The (100) surface of monoclinic Ta6Nb (C2/m, #12) (15.4 Å slab) was studied in r2SCAN+SOC, where its work function φ equals 4.12 eV.
The (110) surface of cubic MgZrPdAg (F-43m, #216) (18.6 Å slab) was studied in HSE06, where its work function φ equals 3.77 eV.
Within HISS, a (001) slab of Pd3AuSn (roughly 9 angstroms thick, using the ordered phase's crystallographic axes) is found to have a work function φ of 4.95 eV.
The (11-20) surface of PtB (P-3m1) (6.1 Å film) was studied in r2SCAN+SOC, where its work function φ equals 5.02 eV.
Within PBEsol, the (11-20) surface of trigonal Co2Ag3Cu (P3m1, #156) (5.4 Å slab) is found to have a work function φ of 4.39 eV.
Within PBEsol, the (10-10) surface of trigonal Zr2Ni4ZnAl (P-3m1, #164) (10.5 Å slab) is found to have a work function φ of 3.82 eV.
Within r2SCAN+D3(BJ), the (010) surface of BaPtBi3 (Pmn21) (13.1 Å film) is found to have a work function φ of 3.18 eV.
Within r2SCAN, the (110) surface of cubic LaYInGa (F-43m, #216) (7.9 Å slab) is found to have a work function φ of 3.52 eV.
The (100) surface of monoclinic Ta2Nb4CN5 (C2/m, #12) (5.6 Å slab) was studied in MS-B86bl, where its work function φ equals 3.23 eV.
The (110) surface of RhPt3 (P4/mmm) (3.9 Å film) was studied in TASK, where its work function φ equals 5.47 eV.
The (101) surface of tetragonal Sc3Ir2Zn (P4/mmm, #123) (12.1 Å slab) was studied in r2SCAN+D3(BJ)-ATM, where its work function φ equals 3.80 eV.
Within r2SCAN+D3(BJ)-ATM, the (100) surface of orthorhombic SrCuO2 (3.6 Å slab) (remark: doubtful) is found to have a work function φ of 1.59 eV.
Within HSE06, the (001) surface of tetragonal CaZrP (P4/nmm, #129) (7.7 Å slab) (remark: doubtful) is found to have a work function φ of 1.94 eV.
A Vac_Pt^{×} center (site 2 of 3) in a sheet of V2Pt3S3Se7 (30-atom supercell) was studied in PBEsol (remark: doubtful: it relaxed to a cell whose proportions differ from the given one's by over 8%), where its work function φ equals 4.88 eV.
The (10-10) surface of trigonal TaW4Mo (P-3m1, #164) (11.7 Å slab) was studied in MS0, where its work function φ equals 4.24 eV.
A (100) slab of YbAu2Si2 (thickness ~11 Å, Pt replacing the outermost Au atoms) was studied in SCAN+rVV10, where its work function φ equals 4.39 eV.
The (110) surface of SrCaPtAu (F-43m) (10.2 Å film) was studied in TM, where its work function φ equals 2.57 eV.
The (100) surface of tetragonal Ti4Nb4Zn (I4/mmm, #139) (14.0 Å slab) was studied in LDA, where its work function φ equals 3.15 eV.
Within optB88-vdW, the (010) surface of rhombohedral Al2AsSb (R-3m, #166) (7.6 Å slab) is found to have a work function φ of 4.87 eV.
Within HISS, the (0001) surface of rhombohedral Rh2NiAl4 (R-3m, #166) (20.0 Å slab) is found to have a work function φ of 4.37 eV.
Within HISS, a (010) slab of CrIrNi (approximately 8 Å thick, indexed in the ordered unit cell, with W on the outermost Cr sites) is found to have a work function φ of 5.45 eV.
The (10-11) surface of Pt2Sn3 (R-3c) (11.1 Å film) was studied in PBEsol, where its work function φ equals 4.44 eV.
The (11-20) surface of trigonal Zn2InSb2 (P-3m1, #164) (4.3 Å slab) was studied in HSE06 (remark: doubtful), where its work function φ equals 4.71 eV.
Within PBEsol, the (110) surface of monoclinic Ca3Co4Ga2 (C2/m, #12) (7.6 Å slab) is found to have a work function φ of 3.34 eV.